Ba₂TiSeS₃ in Immm
functional: r2SCAN+rVV10
plasma frequency: 0.46 eV
rms Fermi velocity: 2.50 ×10⁵ m/s
resistivity times mean free path: 670 ×10⁻¹⁶ Ω m²
lowest plasma frequency: 0.01 eV
highest plasma frequency: 0.59 eV
resistivity times mean free path along best axis: 428 ×10⁻¹⁶ Ω m²

Mn₂PtN in Pmmn
functional: r²SCAN
plasma frequency: 2.70 eV
rms Fermi velocity: 3.49 ×10⁵ m/s
resistivity times mean free path: 25.5 ×10⁻¹⁶ Ω m²
lowest plasma frequency: 2.26 eV
highest plasma frequency: 2.92 eV
resistivity times mean free path along best axis: 21.7 ×10⁻¹⁶ Ω m²

Sc₅PTe₄ in R3̄m
functional: r²SCAN
plasma frequency: 3.03 eV
rms Fermi velocity: 3.70 ×10⁵ m/s
resistivity times mean free path: 22.1 ×10⁻¹⁶ Ω m²
lowest plasma frequency: 2.34 eV
highest plasma frequency: 3.33 eV
resistivity times mean free path along best axis: 19.0 ×10⁻¹⁶ Ω m²

CaPdAu in Imma
functional: r²SCAN
plasma frequency: 4.32 eV
rms Fermi velocity: 7.11 ×10⁵ m/s
resistivity times mean free path: 19.6 ×10⁻¹⁶ Ω m²
lowest plasma frequency: 3.91 eV
highest plasma frequency: 4.79 eV
resistivity times mean free path along best axis: 17.0 ×10⁻¹⁶ Ω m²